BGa$_{2}$N$_{2}$P (Imm2, no. 44) by r2SCAN-L → computed band gap 1.51 eV
Pt8In (I4/mmm), (100) surface, 4.2 Å film by HSE12s → computed band gap 0.00 eV
CNTa$_{2}$ (Cmc2$_{1}$, no. 36) by mBEEF → computed band gap 0.00 eV
As$_{3}$Ba$_{8}$H$_{4}$Sb (I4mm, no. 107) by DFT-PBEsol → computed band gap 0.56 eV
Mg2NiSi (P63/mmc), (10-10) surface, 3.5 Å film by DFT-r2SCAN → computed band gap 0.00 eV
ordered In$_{0.4}$Al$_{0.6}$P$_{0.8}$Sb$_{0.2}$ (Cm, no. 8), (010) surface, slab thickness = 8.2 Å by HISS → computed band gap 2.14 eV
Ge$_{2}$Hf (P6$_{2}$22, no. 180) by HSEsol → computed band gap 0.00 eV; vs lab value: Ge2Hf (Cmcm): band gap = 0 eV (a metal, no gap)
In2Sb2S3Te3 (Pm), sheet, 1 layer by HSE06+D3(BJ) → computed band gap 0.00 eV
PdPtGe (I-4m2), (100) surface, 6.0 Å film by DFT-HSE06 → computed band gap 0.00 eV
AlLiO$_{6}$Si$_{2}$ (C222, no. 21) by DD-RSH-CAM → computed band gap 9.78 eV
KPZn (P6$_{3}$/mmc, no. 194) by DFT-HSE06 → computed band gap 1.64 eV
AuBaCoP (P4/nmm, no. 129), (100) surface, slab thickness = 7.6 Å by DFT-HSE06 → computed band gap 0.00 eV